Simulation summary

β polymorph of Ga2O3 (C2/m) with 6.3×10²⁰ arsenic atoms per cm³ in place of 1.67% of its gallium atoms, periodic array of neutral dopants, site beside 6 O, at the undoped r2SCAN lattice, site symmetry m, no spin-orbit coupling by r²SCAN (remark: not checked against measurements; another form is close in energy, and other methods may prefer it) => computed mean energy of the As s in-gap level relative to the valence band maximum 1.55 eV, computed lower bound of the As s defect band in the gap, referenced to the VB edge 1.49 eV, computed upper limit of the As s impurity level in the bandgap, referenced to the VBM 1.57 eV, f_occ of the As s in-gap level 100 %, As-projected weight of the As s-derived gap state 28 %